First-principles data

Calculations on TiSc4As5 (I4/m, tetragonal) with DFT (r2SCAN) yield a scandium 3d occupation number per atom of 1.8, a titanium 3d occupation number per atom of 2.8, a Ti 3d-band center vs. EF (occupied states) of -2.67 eV, an arsenic 4s occupation number per atom of 1.6, an As 4s-band center vs. EF (occupied states) of -11.19 eV and an arsenic 4p occupation number per atom of 4.0. Calculations on K2Pu3O14Te2 (P-1, triclinic) with r²SCAN+U yield a potassium 3p occupation number per atom of 6.0, a barycentre of the filled part of the K 3p band referenced to the valence band edge Ev of -11.81 eV, a plutonium 6d occupation number per atom of 1.6, a barycentre of the filled part of the Pu 6d band referenced to the valence band edge Ev of -3.77 eV, a plutonium 5f occupation number per atom of 4.8 and a barycentre of the filled part of the Pu 5f band referenced to the valence band edge Ev of -2.13 eV. With r²SCAN+rVV10, we obtain for TaSrTlS4 (P2_1/m, monoclinic) a thallium 6s occupation number per atom of 2.0, a barycentre of the filled part of the Tl 6s band referenced to the valence band edge Ev of -3.50 eV, a thallium 6p occupation number per atom of 0.8, a tantalum 5d occupation number per atom of 3.7, a sulfur 3p occupation number per atom of 4.7 and a barycentre of the filled part of the S 3p band referenced to the valence band edge Ev of -1.62 eV. With DFT (r2SCAN), we obtain for KF (Pm-3m) a potassium 3p occupation number per atom of 6.0, a barycentre of the filled part of the K 3p band referenced to the valence band edge Ev of -10.30 eV, a fluorine 2p occupation number per atom of 5.9 and a barycentre of the filled part of the F 2p band referenced to the valence band edge Ev of -0.50 eV. With DFT (r2SCAN), we obtain for Au3CuPd4 (I4/mmm, tetragonal) a palladium 4d occupation number per atom of 9.4, a Pd 4d-band center vs. EF (occupied states) of -2.16 eV, a copper 3d occupation number per atom of 9.8, a Cu 3d-band center vs. EF (occupied states) of -1.94 eV, a gold 5d occupation number per atom of 9.7 and an Au 5d-band center vs. EF (occupied states) of -4.10 eV. Calculations on Ir2Y2Sr (I4/mmm, tetragonal) with DFT (r2SCAN) yield an yttrium 4d occupation number per atom of 2.1, an Y 4d-band center vs. EF (occupied states) of -1.86 eV, an iridium 5d occupation number per atom of 8.3 and an Ir 5d-band center vs. EF (occupied states) of -2.16 eV. With DFT (r2SCAN), we obtain for AlGa2Y (Cmcm, orthorhombic) an aluminum 3p occupation number per atom of 2.0 and an Al 3p-band center vs. EF (occupied states) of -4.03 eV. With DFT (r2SCAN), we obtain for UPaCoS4 (P-1, triclinic) a cobalt 3d occupation number per atom of 7.7, a barycentre of the filled part of the Co 3d band referenced to the valence band edge Ev of -2.40 eV, a protactinium 6d occupation number per atom of 2.6, a protactinium 5f occupation number per atom of 1.8, a barycentre of the filled part of the Pa 5f band referenced to the valence band edge Ev of -1.65 eV and a uranium 6d occupation number per atom of 2.2. Calculations on VPdK2Se4 (Fddd, orthorhombic) with r²SCAN+rVV10 yield a potassium 3p occupation number per atom of 6.0, a K 3p-band center vs. EF (occupied states) of -14.06 eV, a palladium 4d occupation number per atom of 9.1, a Pd 4d-band center vs. EF (occupied states) of -2.77 eV, a vanadium 3d occupation number per atom of 3.8 and a V 3d-band center vs. EF (occupied states) of -2.34 eV. Calculations on La6Ge2Bi (Immm) with DFT (r2SCAN) yield a lanthanum 5d occupation number per atom of 2.2, a La 5d-band center vs. EF (occupied states) of -1.39 eV, a lanthanum 4f occupation number per atom of 0.1, a La 4f-band center vs. EF (occupied states) of -1.21 eV, a germanium 4s occupation number per atom of 1.3 and a Ge 4s-band center vs. EF (occupied states) of -8.16 eV. With DFT (r2SCAN), we obtain for ZnFeMn2C (P4/mmm, tetragonal) a carbon 2p occupation number per atom of 3.7 and a C 2p-band center vs. EF (occupied states) of -4.90 eV. Calculations on Ga2ZnRhBa (P4/mmm, tetragonal) with DFT (r2SCAN) yield a barium 5p occupation number per atom of 5.9, a Ba 5p-band center vs. EF (occupied states) of -14.00 eV, a rhodium 4d occupation number per atom of 8.5, a Rh 4d-band center vs. EF (occupied states) of -3.26 eV, a zinc 3d occupation number per atom of 10 and a Zn 3d-band center vs. EF (occupied states) of -7.39 eV. With r²SCAN+U, we obtain for CrNdTeO6 (P-31c, trigonal) a tellurium 5p occupation number per atom of 1.2, a barycentre of the filled part of the Te 5p band referenced to the valence band edge Ev of -6.06 eV, an oxygen 2p occupation number per atom of 5.0 and a barycentre of the filled part of the O 2p band referenced to the valence band edge Ev of -3.17 eV. With DFT (r2SCAN), we obtain for Tb4Co3Ga16 (P4/mmm) a gallium 4p occupation number per atom of 2.0 and a Ga 4p-band center vs. EF (occupied states) of -3.50 eV. Calculations on C6H14Cl6N2Pt (R-3m) with r²SCAN+rVV10 yield a carbon 2p occupation number per atom of 2.9, a barycentre of the filled part of the C 2p band referenced to the valence band edge Ev of -5.46 eV, a chlorine 3p occupation number per atom of 5.4 and a barycentre of the filled part of the Cl 3p band referenced to the valence band edge Ev of -1.64 eV. With DFT (r2SCAN), we obtain for In5Mg6Sr3 (Immm, orthorhombic) an indium 5s occupation number per atom of 1.5, an In 5s-band center vs. EF (occupied states) of -5.60 eV, an indium 5p occupation number per atom of 3.4 and an In 5p-band center vs. EF (occupied states) of -1.80 eV.